When Ba11Sr4ScO16(100) (space group I4/mmm) is calculated with DFT (r2SCAN), the γ_surf is 0.36 J/m^2. When Hg8Cd3MoTe12 (space group P1) is calculated with r2SCAN+rVV10, the net magnetic moment μ is 0.00 μB per atom. We ran DFT (r2SCAN) on YHf2N3 (space group P6_3/mmc) and found that its net magnetic moment μ is 0.00 μB per atom. We ran r2SCAN+rVV10 on Sr4Ta6O19 (space group I23) and found that its ρ is 6.97 g/cc, its formation energy with respect to competing phases is 89 meV atom⁻¹ and its cohesive energy (E_coh) is 7.09 eV atom⁻¹. When Ba9Zn4N (space group I4/m) is calculated with r2SCAN+rVV10, the ρ is 4.74 g/cc, the formation energy with respect to competing phases is 42 meV atom⁻¹, the cohesive energy (E_coh) is 2.47 eV atom⁻¹ and the density of states at the Fermi level is 0.89 per eV per atom. We ran RPBE on the (210) surface of Mo3Ru (space group Pm-3n) and found that its RPBE-calculated hydrogen adsorption energy ΔE_H* is -0.84 eV, its OH adsorption energy (RPBE) is -1.43 eV and its ΔE_H* − ΔE_OH* from RPBE is 0.59 eV. We ran r2SCAN+rVV10 on Hg7Cd24PdTe32 (space group P2) and found that its net magnetic moment μ is 0.00 μB per atom. When AsO2 (space group Pnma) is calculated with r2SCAN+rVV10, the E_exf per unit area is 18.8 meV Å⁻². We ran r2SCAN+U on LiMn4O8 (space group Cm) and found that its net magnetic moment μ is 0.00 μB per atom. We ran DFT (r2SCAN) on DyPt2In(20-23) (space group P6_3/mmc) and found that its γ_surf is 1.34 J/m^2. When NdIr3B2(10-11) (space group P6/mmm) is calculated with RPBE, the RPBE-calculated oxygen adsorption energy ΔE_O* is -2.007 eV, the OOH adsorption energy (RPBE) is 2.43 eV and the ΔE_O* − ΔE_OOH* from RPBE is -4.43 eV. When Hf24InSi15 (space group Imm2) is calculated with DFT (r2SCAN), the bulk modulus is 147 GPa. We ran DFT (r2SCAN) on the (0001) surface of Sc5Ge3 (space group P63/mcm) (remark: on (0001), next to Sc) and found that its DFT-r2SCAN reaction barrier for NH3 dissociation from the adsorbed molecular precursor is 0.79 eV, its DFT-r2SCAN energy of side-by-side NH3 dissociation products is -3.10 eV and its energy of the NH3 dissociation transition state with the r2SCAN functional is -0.393 eV. We ran DFT (r2SCAN) on Y2MgCu2(210) (space group P4/mbm) and found that its vacuum work function is 3.30 eV. We ran r2SCAN, with HSE06's ε∞ on Mg4Mo2O9 (space group C2/c) and found that its maximum phonon frequency ω_max at Γ (with NAC) is 832 1/cm. We ran DFT (r2SCAN) on Sr2ZnS3 (space group Pnma) and found that its volume per atom is 23.6 Å3/atom.